First-principles data

Compound; Symmetry; System; Method; Remark; Surface energy γ [J/m^2]
InLa₄; I4/m, no. 87; (100) face; DFT-r2SCAN; -; 0.82
KScSiO4; P31c; (10-10) surface; DFT-r2SCAN; may be polar; 1.47